When monoclinic Ni3GeSi2 in Pm (+2% uniaxial strain along [001]) is calculated with DFT (LDA) (remark: doubtful: the k-mesh, or the interpolation on it, may be too coarse), the energy relative to the unstrained cell is 1.295 meV/atom and the uniaxial stress, positive in tension is 1.499 GPa.
When orthorhombic TiGe3O8 in Immm (on the lattice of TiSi3O8) is calculated with DFT-PBE, the static dielectric constant is 23.5.